DFT results

α-cristobalite SiO2(101) slab with single (Q3) silanols at a coverage of 4.9 nm⁻², C atom (in C4H10Ga; bonded to 2 H, C and Ga; one of 2 alike) of the adsorbed product of the step O-H* + GaEt3 → O-GaEt2* + C2H6, coverage 0.61 per nm² by r2SCAN+rVV10 (remark: the product may have lower forms) → bond length C-H 1.09 Å, bond length C-C 1.53 Å, bond length C-Ga 1.96 Å, height above the adsorbate-free surface's top heavy atom 1.6 Å
wurtzite ZnO (P63mc), Cu on Zn's site, in its lowest form at each charge by DFT-HSE06 (remark: not checked against measurements) → lowest principal value of the elastic dipole (positive if it expands the crystal) (charge 0) -1.1 eV, middle principal value of the elastic dipole (positive if it expands the crystal) (charge 0) 0.4 eV, highest principal value of the elastic dipole (positive if it expands the crystal) (charge 0) 0.4 eV
electron-impact cracking of Ta(OH)3 gas to Ta(OH)2⁺ + OH + 2e⁻ by B2GP-PLYP-D3(BJ)//ωB97X-D3(BJ) (remark: not checked against measurements; a ground state's spin is unsure) → thermochemical threshold energy at 0 K 12.27 eV
N dangling bond (backed by two Si) near the interface of Si3N4 on Si(001), 4.4 Å into the amorphous Si3N4 from interface 1, total charge 0, reaction: N• + H2 → N-H + H by RPBE + transition-state theory with a kT/h prefactor (remark: one path at one site in one model; the products have a lower arrangement; not checked against measurements) → log10 of the zero-point-corrected reverse rate per second (at 125 °C) 10.5, log10 of the zero-point-corrected reverse rate per second (at 400 °C) 11.7
amorphous gallium zinc oxide with an atomic Ga:Zn ratio of 1:5, O atom (bonded to 3 Zn; to 4 Zn without the defect; 3.19 Å from the defect) at an O vacancy (charge +2; the missing O was bonded to 4 Zn; nearest metals Zn at 2.4 Å, Zn at 2.5 Å, Zn at 2.5 Å, Zn at 2.7 Å and Zn at 3.6 Å) by DFT-r2SCAN (remark: not checked against measurements; a learned potential made the glass; without the cell's charged background, about 0.2 eV higher per unit of positive charge; with the core hole its sign may differ) → initial-state O 1s binding-energy shift (relative to its element's mean in the defect-free film) 0.07 eV, initial-state O 1s binding-energy shift (relative to the same atom without the defect) 0.07 eV
amorphous InGaZnO4 of low density (5.53 g/cm³), O atom (bonded to 1 In and 2 Ga; 3.97 Å from the defect) at an O vacancy holding two H (charge 0; as two H on metals; the missing O was bonded to 1 In, 1 Ga and 1 Zn; nearest metals Zn at 2.6 Å, In at 2.6 Å, Ga at 2.7 Å, Zn at 2.9 Å and Zn at 3.2 Å) by HSE06 on r2SCAN geometries (remark: such values missed their lab check; a learned potential made the glass) → quadrupole coupling C_Q of ¹⁷O 5.71 MHz
In-substituted wurtzite AlN (33.3% cation-site substitution), (0001) film at -1% biaxial strain, one quasi-random Al32In16N48 cell, uniform polarization reversal through the layered hexagonal structure by HSE06 on r2SCAN+rVV10 geometries → calculated band gap (at the transition state) 3.11 eV
reaction ZrCl4* + SiH3* → ZrCl3* + SiH3Cl* on Si-terminated ZrSi2(021) (axes c < a < b) by rev-vdW-DF2 (remark: this method puts whole depositions too far uphill) → reaction energy (each species adsorbed separately) 0.89 eV
one extra H2O molecule (intact or dissociated into two OH groups) in amorphous In-Ga-Zn-O (In:Ga:Zn = 10:1:1), at a site beside a void where it rests at charge 0 as two hydroxyls, with O bonded to In at 2.24 Å, In at 2.24 Å, In at 2.25 Å, and O bonded to Zn at 1.95 Å, In at 2.15 Å, Fermi level at the conduction band minimum, against water vapour by DFT-HSE06 (remark: a learned potential made the glass; not checked against measurements, and a related check on crystals missed; without dispersion; one site in one model) → formation energy (charge 0) -1.44 eV
(Al, F)-codoped Pbcn HfO2 with 12.5% of the cations replaced by Al and 6.25% of the anions by F, stress-free, one quasi-random Hf28Al4O60F4 cell by HSE06 on r2SCAN+rVV10 geometries (remark: not checked against measurements) → calculated band gap (counting any defect levels) 6.43 eV
Si(100)-(2×1), with one H on each dimer atom, band of the scissor of CH2 bonded to C and Si (one mode per cell) at the reacting site after the step Si-H* + Si(nPr)(OMe)3 → Si-Si(nPr)(OMe)2* + MeOH, 1.2 nm² cell by rev-vdW-DF2 (remark: the product may have lower forms) → harmonic wavenumber 1388 cm-1
amorphous gallium zinc oxide with an atomic Ga:Zn ratio of 1:2, Zn atom (neighbours O at 1.90, 1.95, 2.11 and 2.36 Å; H at 1.62 Å; nearest metal Zn at 2.83 Å; 1.62 Å from the defect) at interstitial H (charge 0; as H on metal; nearest metals Zn at 1.6 Å, Zn at 1.7 Å, Ga at 2.6 Å, Zn at 2.7 Å and Zn at 2.9 Å) by LAK on r2SCAN geometries (remark: a learned potential made the glass; the structure isn't a minimum in HSE06; this form is never the stable one in HSE06) → net s spin on the atom (in its PAW sphere) 0.007 electrons, net p spin on the atom (in its PAW sphere) 0.009 electrons, net d spin on the atom (in its PAW sphere) 0.052 electrons
isolated neutral Br–Sr atom pair, lowest electronic state found, the interaction energy over the bare nuclei's repulsion by scalar-relativistic r2SCAN (remark: not checked against measurements) → screening function (0.3 Å apart) 0.133, screening function (0.35 Å apart) 0.105, screening function (0.4 Å apart) 0.0828, screening function (0.45 Å apart) 0.0670, screening function (0.5 Å apart) 0.0556, screening function (0.6 Å apart) 0.0360
amorphous 4:2:3 indium-gallium-zinc oxide, Zn atom (neighbours O at 1.92, 1.97 and 2.04 Å; H at 1.74 Å; nearest metal Zn at 3.02 Å; 1.74 Å from the defect) at an O vacancy holding one H (charge -1; as H on metal; the missing O was bonded to 2 In and 2 Zn; nearest metals Zn at 1.8 Å, Zn at 1.9 Å, In at 2.1 Å, In at 2.5 Å and Zn at 3.6 Å) by DFT-r2SCAN (remark: such values missed their lab check; a learned potential made the glass; it may ionize in a larger cell; metals trap two of the electrons, and in HSE06 such forms are almost never as stable as charge +1; the sign means little, as η is near 1) → quadrupole coupling C_Q of ⁶⁷Zn -15.0 MHz, field-gradient asymmetry η 0.95
Al diffusion along the coincidence interface of Cu(111) with C-terminated 3C-SiC(-1-1-1), matched at 13:9 surface cells, rotated by 13.9°, SiC strained by -1.4% and -1.4% by RPBE (remark: the same calculation in r2SCAN missed its lab check; an idealized interface) → migration barrier of the pair of substitutional Al and a vacancy on Cu sites (along [-101]) 0.57 eV, migration barrier of the pair of substitutional Al and a vacancy on Cu sites (along [1-21]) 0.57 eV
multilayer MoSe2 with 4 layers in AbA/BcB/CaC/BcB registry, sites lettered from the bottom, anions in capitals by optB86b-vdW (remark: not checked against measurements) → valence band maximum relative to the vacuum above -5.180 eV, conduction band minimum relative to the vacuum above -4.218 eV